DD-r2SCAN predicts that Ti replacing Hf (Ti(Hf)) in HfZrO₄ (Pc, monoclinic) (net spin 1 μB at charge -1 and 2 μB at charge -2) (remark: the host also self-traps holes; such values missed their lab check) has a free-to-bound emission linewidth at 0 K (hole capture in charge state -2) of 0.58 eV.

HSE06 hybrid DFT predicts that a Fe–C defect pair (Feᵢ–C(Si)) in Si (net spin 3 μB at charge +1 and 2 μB at charge 0, in a metastable form at charge 0) (remark: the pair isn't bound at some charges; such values missed their lab check) has a free-to-bound emission linewidth at 0 K (hole capture in charge state 0) of 0.12 eV.

HISS gives N on O's site in rutile GeO2 (P42/mnm) (net spin 0 μB at charge +5 and 1 μB at charge +4, in a metastable form at charge +5) (remark: it has rearranged away from the named sites; the same atoms are lower as another defect; an unsure charge correction; such values missed their lab check) a luminescence band width at 0 K for capture of an electron by the defect with charge +5 of 0.69 eV.

DD-r2SCAN gives a vacancy–Ge defect pair (Vac(O)–Ge(Al)) in alpha-Al₂O₃ (net spin 0 μB at charge +1 and 1 μB at charge 0) (remark: such values missed their lab check) a luminescence band width at 0 K for capture of an electron by the defect with charge +1 of 0.71 eV and a free-to-bound emission linewidth at 0 K (hole capture in charge state 0) of 0.72 eV.

DD-r2SCAN gives Be on C's site next to interstitial H in C (Fd-3m) (net spin 1 μB at charge 0 and 0 μB at charge -1) (remark: such values missed their lab check) a luminescence band width at 0 K for capture of an electron by the defect with charge 0 of 0.51 eV and a free-to-bound emission linewidth at 0 K (hole capture in charge state -1) of 0.38 eV.

HISS gives a vacancy–C defect pair (Vac(O)–C(O)) in monoclinic HfO₂ (P2₁/c, monoclinic) (on the O site with 4 Hf neighbours at a mean 2.20 Å and the O site with 3 Hf neighbours at a mean 2.08 Å, net spin 1 μB at charge +1 and 0 μB at charge 0) (remark: one charge is never the lowest (negative U); such values missed their lab check) a luminescence band width at 0 K for capture of an electron by the defect with charge +1 of 0.51 eV.

DD-r2SCAN gives Pb replacing Ga (Pb(Ga)) in monoclinic Ga₂O₃ (on the Ga site with 6 O neighbours at a mean 2.00 Å, net spin 0 μB at charge +1 and 1 μB at charge 0) (remark: one charge is never the lowest (negative U); the host also self-traps holes; such values missed their lab check) a free-to-bound emission linewidth at 0 K (hole capture in charge state 0) of 0.58 eV.

HISS predicts that a vacancy–Si defect pair (Vac(In)–Si(Ga)) in monoclinic InGaZnO₄ (P2/m, monoclinic) (with its cations ordered, on the In site with 6 O neighbours at a mean 2.19 Å, net spin 1 μB at charge -1 and 0 μB at charge -2) (remark: such values missed their lab check) has a luminescence band width at 0 K for capture of an electron by the defect with charge -1 of 0.53 eV.

HSE06 hybrid DFT gives a Li–Ge defect pair (Li(Ga)–Ge(Ga)) in GaN (net spin 1 μB at charge 0 and 0 μB at charge -1) (remark: such values missed their lab check) a luminescence band width at 0 K for capture of an electron by the defect with charge 0 of 0.47 eV.

HSE06 hybrid DFT predicts that C replacing La (C(La)) in hexagonal La₂O₃ (net spin 0 μB at charge -1 and 1 μB at charge -2, in a metastable form at charge -1) (remark: it has rearranged away from the named sites; one charge is never the lowest (negative U); the same atoms are lower as another defect; the host also self-traps holes; such values missed their lab check) has a free-to-bound emission linewidth at 0 K (hole capture in charge state -2) of 0.53 eV.

r2SCAN meta-GGA gives Tc replacing Si (Tc(Si)) in β-Si₃N₄ (P6₃/m, hexagonal) (net spin 3 μB at charge -4 and 2 μB at charge -5) (remark: one charge is never the lowest (negative U); an unsure charge correction; such values missed their lab check) a free-to-bound emission linewidth at 0 K (hole capture in charge state -5) of 0.48 eV.

DD-r2SCAN predicts that Au replacing Zr (Au(Zr)) in baddeleyite (ZrO₂) (net spin 1 μB at charge -4 and 0 μB at charge -5) (remark: it has rearranged away from the named sites; one charge is never the lowest (negative U); an unsure charge correction; the host also self-traps holes; such values missed their lab check) has a free-to-bound emission linewidth at 0 K (hole capture in charge state -5) of 0.45 eV.

DD-r2SCAN gives Rh replacing Ga (Rh(Ga)) in GaAs (net spin 2 μB at charge 0 and 3 μB at charge -1) (remark: the spin is unsure; such values missed their lab check) a luminescence band width at 0 K for capture of an electron by the defect with charge 0 of 0.11 eV.

HISS gives a vacancy–P defect pair (Vac(Si)–P(Si)) in 4H-SiC (on the hexagonal site of Si and the quasi-cubic site of Si, net spin 2 μB at charge +1 and 3 μB at charge 0, in a metastable form at charge +1) (remark: the same atoms are lower as another defect; may be a broken-symmetry spin state; the spin is unsure; such values missed their lab check) a luminescence band width at 0 K for capture of an electron by the defect with charge +1 of 0.33 eV and a free-to-bound emission linewidth at 0 K (hole capture in charge state 0) of 0.40 eV.

HISS predicts that Al on Ge's site next to In on Ge's site in diamond-cubic Ge (Fd-3m) (net spin 0 μB at charge 0 and 1 μB at charge -1) (remark: the pair isn't bound at some charges; such values missed their lab check) has a luminescence band width at 0 K for capture of an electron by the defect with charge 0 of 0.17 eV.

r2SCAN meta-GGA predicts that a vacancy of O in ceria (CeO2) (Fm-3m) (net spin 0 μB at charge +2 and 1 μB at charge +1) (remark: depends on the cell's size; such values missed their lab check) has a free-to-bound emission linewidth at 0 K (hole capture in charge state +1) of 0.27 eV.

DD-r2SCAN predicts that Ge on Zn's site in zinc-blende ZnSe (F-43m) (net spin 0 μB at charge +2 and 1 μB at charge +1) (remark: such values missed their lab check) has a luminescence band width at 0 K for capture of an electron by the defect with charge +2 of 0.28 eV and a free-to-bound emission linewidth at 0 K (hole capture in charge state +1) of 0.25 eV.

DD-r2SCAN gives C replacing O (C(O)) in MgO (net spin 1 μB at charge +3 and 2 μB at charge +2, in a metastable form at charge +2) (remark: it has rearranged away from the named sites; one charge is never the lowest (negative U); such values missed their lab check) a luminescence band width at 0 K for capture of an electron by the defect with charge +3 of 0.64 eV and a free-to-bound emission linewidth at 0 K (hole capture in charge state +2) of 0.65 eV.

HSE06 hybrid DFT predicts that Bi on Y's site in cubic Y2O3 (Ia-3) (on the Y site with 6 O neighbours at a mean 2.28 Å, net spin 1 μB at charge +1 and 0 μB at charge 0) (remark: one charge is never the lowest (negative U); such values missed their lab check) has a luminescence band width at 0 K for capture of an electron by the defect with charge +1 of 0.62 eV.

r2SCAN meta-GGA predicts that a N vacancy defect (Vac(N)) in h-BN (P6₃/mmc, hexagonal) (net spin 0 μB at charge +1 and 1 μB at charge 0) (remark: such values missed their lab check) has a luminescence band width at 0 K for capture of an electron by the defect with charge +1 of 0.40 eV and a free-to-bound emission linewidth at 0 K (hole capture in charge state 0) of 0.56 eV.

HISS predicts that a Ti vacancy defect (Vac(Ti)) in rutile (TiO₂) (net spin 0 μB at charge -2 and 1 μB at charge -3, in a metastable form at charge -3) (remark: one charge is never the lowest (negative U); depends on the cell's size; the host also self-traps holes; such values missed their lab check) has a free-to-bound emission linewidth at 0 K (hole capture in charge state -3) of 0.66 eV.

r2SCAN meta-GGA predicts that a Cu–B defect pair (Cuᵢ–B(Si)) in alpha-quartz SiO₂ (P3₂21, trigonal) (net spin 1 μB at charge -1 and 0 μB at charge -2, in a metastable form at charge -2) (remark: one charge is never the lowest (negative U); such values missed their lab check) has a free-to-bound emission linewidth at 0 K (hole capture in charge state -2) of 0.64 eV.

DD-r2SCAN gives Sb replacing Si (Sb(Si)) in sinoite (Si₂N₂O) (net spin 1 μB at charge -2 and 0 μB at charge -3, in a metastable form at charge -2) (remark: one charge is never the lowest (negative U); the same atoms are lower as another defect; such values missed their lab check) a free-to-bound emission linewidth at 0 K (hole capture in charge state -3) of 0.57 eV.

HISS gives Os replacing Sn (Os(Sn)) in rutile SnO₂ (net spin 2 μB at charge +2 and 3 μB at charge +1, in a metastable form at charge +2) (remark: such values missed their lab check) a luminescence band width at 0 K for capture of an electron by the defect with charge +2 of 0.56 eV.